DFT results

crystal  space group  measured  functional  result
Ti4MoCo  P-3m1, trigonal  -  r2SCAN  density 6.26 g/cm³; energy above competing phases 95 meV/atom; cohesive energy 4.93 eV/atom; states at Fermi level 0.85 per eV per atom
CoRu3  P6_3/mmc, hexagonal  -  r2SCAN  density 11.77 g/cm³; energy above competing phases 128 meV/atom; cohesive energy 5.78 eV/atom; states at Fermi level 0.99 per eV per atom
CsBaBi  Pnma, orthorhombic  -  r2SCAN+rVV10  density 5.37 g/cm³; energy above competing phases -41 meV/atom; cohesive energy 2.77 eV/atom
YFeH4  Cmcm, orthorhombic  -  r2SCAN+rVV10  density 5.11 g/cm³; energy above competing phases 46 meV/atom; cohesive energy 3.57 eV/atom
CaAl2Si2  P-3m1  -  r2SCAN  density 2.37 g/cm³; cohesive energy 4.08 eV/atom; states at Fermi level 0.092 per eV per atom
Hf2Co7  Fmmm  -  r2SCAN  density 11.05 g/cm³; energy above competing phases 23 meV/atom; cohesive energy 5.29 eV/atom; states at Fermi level 0.92 per eV per atom
TiSnSb  Fddd, orthorhombic  -  PBEsol  density 7.55 g/cm³; energy above competing phases -13 meV/atom; states at Fermi level 0.56 per eV per atom
CAsON2S2F5  P2_1/c, monoclinic  -  r2SCAN+rVV10  density 2.91 g/cm³; energy above competing phases 161 meV/atom; cohesive energy 4.03 eV/atom
TmMnGe  P-62m, hexagonal  -  r2SCAN  density 8.61 g/cm³; energy above competing phases 13 meV/atom; states at Fermi level 0.71 per eV per atom
Mn5Ni8Sn3  R-3m  -  r2SCAN  density 8.55 g/cm³; energy above competing phases 22 meV/atom; cohesive energy 4.19 eV/atom; states at Fermi level 0.56 per eV per atom
AlTi4Se4S4  F-43m, cubic  -  r2SCAN  density 3.96 g/cm³; energy above competing phases 12 meV/atom; cohesive energy 4.82 eV/atom
CuTiF6  P-1  -  r2SCAN+U+rVV10  density 3.89 g/cm³; energy above competing phases -25 meV/atom
MnCo  P4/mmm, tetragonal  -  PBEsol  density 9.05 g/cm³; energy above competing phases -42 meV/atom; states at Fermi level 0.59 per eV per atom
Nd10In3Te3  P-62m, hexagonal  -  r2SCAN  density 7.18 g/cm³; energy above competing phases 21 meV/atom; states at Fermi level 0.71 per eV per atom
Pb5Zr2Ti3O15  Pmm2, orthorhombic  -  PBEsol  density 7.92 g/cm³; energy above competing phases 25 meV/atom
Co3Ni13  Amm2, orthorhombic  -  r2SCAN  density 9.24 g/cm³; energy above competing phases 38 meV/atom; cohesive energy 4.64 eV/atom; states at Fermi level 1.31 per eV per atom
Fe3Ge2  R-3m, rhombohedral  -  r2SCAN  density 7.53 g/cm³; energy above competing phases 24 meV/atom; cohesive energy 4.39 eV/atom; states at Fermi level 0.51 per eV per atom
BaCdSbF  P4/nmm, tetragonal  -  r2SCAN+rVV10  density 6.36 g/cm³; energy above competing phases -37 meV/atom; cohesive energy 3.86 eV/atom
Cu2ZnSiSeS3  Cm, monoclinic  -  r2SCAN  density 4.41 g/cm³; energy above competing phases 10 meV/atom; cohesive energy 3.79 eV/atom
LaCrSe3  Pnma, orthorhombic  -  r2SCAN  density 6.23 g/cm³; energy above competing phases -13 meV/atom; cohesive energy 4.60 eV/atom
C36 ZrFe2  -  ZrFe2 (C15 Laves, Fd-3m): density = 7614 kg/m³ (polycrystal, theoretical density from lattice constant, XRD)  r2SCAN  density 7.50 g/cm³; energy above competing phases -79 meV/atom; cohesive energy 5.20 eV/atom; states at Fermi level 0.61 per eV per atom
Cs2TlF6  Fm-3m, cubic  -  r2SCAN  density 5.03 g/cm³; energy above competing phases 72 meV/atom; cohesive energy 3.17 eV/atom; states at Fermi level 0.83 per eV per atom
Ba2P7I  P2_1/m, monoclinic  -  r2SCAN  density 3.77 g/cm³; energy above competing phases -27 meV/atom; cohesive energy 3.78 eV/atom
Ba4Cd3Sn  R-3m, rhombohedral  -  r2SCAN  density 5.45 g/cm³; energy above competing phases 53 meV/atom; states at Fermi level 0.68 per eV per atom
Sc3CO2  C2/m, monoclinic  -  r2SCAN  density 4.28 g/cm³; energy above competing phases -45 meV/atom; cohesive energy 6.79 eV/atom; states at Fermi level 0.22 per eV per atom
SrMg2P2  P-3m1, trigonal  -  r2SCAN  density 2.84 g/cm³; energy above competing phases -126 meV/atom; cohesive energy 3.56 eV/atom
La15Ni8O32  Cm  -  r2SCAN  density 6.89 g/cm³; energy above competing phases 20 meV/atom; cohesive energy 6.29 eV/atom; states at Fermi level 0.05 per eV per atom
CaCu3Sn4O12  Im-3, cubic  -  r2SCAN+U  density 6.62 g/cm³; energy above competing phases 21 meV/atom
Cs2Te2  P6_3/mmc, hexagonal  -  r2SCAN+rVV10  density 4.32 g/cm³; cohesive energy 2.70 eV/atom
Zr5Sb4  P6_3/mcm, hexagonal  -  revTPSS  density 7.93 g/cm³; states at Fermi level 0.67 per eV per atom
MnB  Cmcm, orthorhombic  MnB (Pnma): density = 6.2 g/cm³ (288 K)  r2SCAN  density 6.54 g/cm³; energy above competing phases 11 meV/atom; cohesive energy 5.17 eV/atom; states at Fermi level 0.31 per eV per atom
TlCrO3  Pnma  -  r2SCAN+U  density 9.11 g/cm³; energy above competing phases 50 meV/atom